Calculated properties

Zn₃Ga₂Ge₃N₈ in P-4, substitutional P on the N site (P_N) (next to 1 Ga, 2 Ge and 1 Zn), 1-in-16 replacement; SevenNet-0 (machine-learned potential); substitutional energy: 2.4 eV
Ba2La4Sb3O2 in I4/mmm; MACE-MPA-0 (machine-learned potential); lowest zone-centre optic mode frequency (negative when imaginary): 38.41 cm^-1
Sr₂Cu₄InGe₃ (strontium copper indium germanide) in P-4m2, neutral missing Ge atom (v_Ge) (4-fold site), 30-atom simulation cell, with respect to the elemental phases; r2SCAN (remark: doubtful); energy of formation: 1.3 eV
BaNb7O9 in P4/mmm, C substituting for O (site 3 of 4), 5.56% C; PBEsol; N(E) within ~0.4 eV of EF: 0.266 states/eV per atom